Computed values

crystal  space group  case  functional  remark  static relative permittivity
MgSnBr6  R-3  -  r²SCAN  -  11.3
Sr4AsBiO  I4mm  on the lattice of Sr4SbBiO  r²SCAN+D3(BJ)-ATM  -  21.2
CaMgSn2O6  Imm2  -  r²SCAN  -  23.1
Y2C3N6  C2/m  -2.4% biaxial strain in the (001) plane  r²SCAN  -  10.4
Y2S2Se  Immm  -  PBEsol  -  14.5
ZnIn2SnO6  R3  -2.4% uniaxial strain along [0001]  PBEsol  doubtful  14.1
MgLa2SiO6  C2/m  on the lattice of MgLa2TiO6  r²SCAN  -  37.0
ZnCdGa4O8  F-43m  -  PBEsol  -  11.6
Zn6STe5  C222  -  PBEsol  doubtful  11.4
Mg3Te2Se  Immm  -  r²SCAN+D3(BJ)  doubtful  26.3
MgIn2S4  I-42m  on the lattice of MgIn2Se4  PBEsol  -  9.0
Li4SrAs2  R-3m  -  PBEsol  -  16.8